First-principles data

| Formula | System | Theory | Remark | Result |
|---|---|---|---|---|
| interface of PbZr<sub>x</sub>Hf<sub>1−x</sub>O<sub>3</sub> (x = 0.75) with BiScO<sub>3</sub> grown on BiScO<sub>3</sub>(001) | - | a dielectric-dependent hybrid + spin-orbit coupling | - | valence band offset of PbZr<sub>0.75</sub>Hf<sub>0.25</sub>O<sub>3</sub> with respect to BiScO<sub>3</sub> -0.076 eV; calculated E<sub>g</sub>(PbZr<sub>0.75</sub>Hf<sub>0.25</sub>O<sub>3</sub>) 2.900 eV; calculated E<sub>g</sub>(BiScO<sub>3</sub>) 3.488 eV |
| CsCl-type YbPd (110)/perovskite YScO<sub>3</sub> (001) interface | - | r2SCAN+rVV10 | - | closest atomic contact across the interface 2.18 angstrom; interface dipole Δ 0.15 eV |
| I4/mcm CuAl2(101) on Pnma SrTa2O6(101) | - | r2SCAN+rVV10 | this method failed a lab check: work of separation | work of separation per unit area 0.97 J/m² |
| TiN/AlGaN<sub>2</sub> (000-1) stack | - | r2SCAN with HSE06 band edges | this method failed its lab check | n-type SBH 2.22 eV; p-type SBH 1.97 eV |
| amorphous BaO on InGaAs2 | - | r2SCAN with hybrid band edges | a learned potential made the glass; this method failed its lab check | conduction-edge offset (BaO relative to InGaAs<sub>2</sub>) 1.873 eV; valence-edge offset (barrier for holes) 1.303 eV |
| Ti(0001) on LaScO3(001) (orthorhombic perovskite structure) | - | r2SCAN+rVV10 with HSE06 band edges | - | n-type SBH 1.09 eV |
| Zn impurity on the Ga site at the Ag(110)/GaAs(110) interface | 2.2×10¹⁴ per cm² | DFT-HSE06 | an idealized interface; the same calculation in r2SCAN failed its lab check on Si and Ge | n-type SBH 0.86 eV; valence-band Schottky barrier 0.49 eV |
| interface of In<sub>0.125</sub>Al<sub>0.875</sub>As<sub>0.125</sub>Sb<sub>0.875</sub> with AlSb grown on InAs(001) | - | HSE06 + spin-orbit coupling | - | conduction band offset of AlSb with respect to In<sub>0.125</sub>Al<sub>0.875</sub>As<sub>0.125</sub>Sb<sub>0.875</sub> -0.003 eV; valence band offset of In<sub>0.125</sub>Al<sub>0.875</sub>As<sub>0.125</sub>Sb<sub>0.875</sub> with respect to AlSb 0.014 eV; calculated E<sub>g</sub>(In<sub>0.125</sub>Al<sub>0.875</sub>As<sub>0.125</sub>Sb<sub>0.875</sub>) 1.408 eV; calculated E<sub>g</sub>(AlSb) 1.419 eV |
| Bi (0001)/SnSe monolayer junction | - | r2SCAN+rVV10 | - | ideal work of separation (unrelaxed) 0.384 J/m²; interlayer distance 3.155 angstrom; WF of the contact 4.057 eV; change in vacuum level upon adsorption of the 2D material 0.070 eV |
| PdSi/GaN (10-10) stack | - | r2SCAN with HSE06 band edges | this method failed its lab check | n-type SBH 0.86 eV; p-type SBH 2.29 eV |
| B2 HoRh (110)/orthorhombic TlI (010) interface | - | r2SCAN+rVV10 | - | closest atomic contact across the interface 2.79 angstrom; interface dipole Δ 0.15 eV |
| Si covered by a-Ba<sub>2</sub>Ta<sub>2</sub>O<sub>7</sub> | - | dielectric-dependent PBE0 | a learned potential made the glass; this method failed its lab check | calculated band-gap energy of the gate insulator 6.216 eV |
| Pd(111) on ZrSiO4(101) (zircon structure) | - | r2SCAN+rVV10 with HSE06 band edges | - | n-type SBH 3.84 eV |
| cubic AlAs (110)/tetragonal Th<sub>2</sub>N<sub>2</sub>Te (101) interface | - | r2SCAN+rVV10 | - | work of separation per unit area 0.83 J/m²; closest atomic contact across the interface 1.87 angstrom; interface dipole Δ 2.17 eV |
| RuGa on ZnO(10-10) | - | r2SCAN with HSE06 band edges | this method failed its lab check | n-type SBH 0.01 eV; p-type SBH 2.49 eV |
| rhombohedral NaInSe<sub>2</sub> (10-14)/cubic CdSe (110) heterostructure | - | r2SCAN+rVV10 with HSE06 band edges | - | valence band offset of NaInSe<sub>2</sub> with respect to CdSe -0.30 eV; conduction band offset of NaInSe<sub>2</sub> with respect to CdSe 0.09 eV |
| Pb (111) deposited on KBr (001) | - | r2SCAN+rVV10 | this method failed a lab check: a work of adhesion's change between two substrates | interface separation energy 0.24 J/m²; adhesion work (no more than twice the surface energy of the metal) 0.24 J/m²; wetting angle 119 deg |
| rhombohedral Ni<sub>3</sub>C (01-12)/monoclinic MgWO<sub>4</sub> (010) interface | - | r2SCAN+rVV10 | - | closest atomic contact across the interface 1.90 angstrom; interface dipole Δ 0.84 eV |
| Fd-3m Ge(110) on F-43m BeTe(110) | - | r2SCAN+rVV10 with HSE06 band edges | this method missed its lab check | conduction band offset of Ge with respect to BeTe -0.60 eV |
| W (110) deposited on BaWO<sub>4</sub> (101) | - | r2SCAN+rVV10 | this method failed a lab check: a work of adhesion's change between two substrates | interface separation energy 0.71 J/m²; adhesion work (no more than twice the surface energy of the metal) 0.71 J/m²; wetting angle 145 deg |
| 4H-SiC covered by a-Ba<sub>0.6</sub>Ti<sub>0.4</sub>O<sub>1.4</sub> | - | r2SCAN with hybrid band edges | a learned potential made the glass; this method failed a lab check: barrier for electrons | conduction-edge offset (Ba<sub>0.6</sub>Ti<sub>0.4</sub>O<sub>1.4</sub> relative to 4H-SiC) 0.361 eV |
| fcc Au (111)/rhombohedral As (0001) interface | - | r2SCAN+rVV10 | - | work of separation per unit area 1.00 J/m²; closest atomic contact across the interface 2.58 angstrom; work function difference (Au minus As) 0.85 eV |
| β-In<sub>2</sub>S<sub>3</sub> (001)/tetragonal BaSe<sub>3</sub> (001) interface | - | r2SCAN+rVV10 | - | work of separation per unit area 0.32 J/m²; closest atomic contact across the interface 2.88 angstrom; interface dipole Δ 0.64 eV |
| tetragonal AuI (001)/orthorhombic Rb<sub>2</sub>S<sub>5</sub> (001) interface | - | r2SCAN+rVV10 | - | work of separation per unit area 0.21 J/m²; closest atomic contact across the interface 3.56 angstrom; interface dipole Δ 0.05 eV |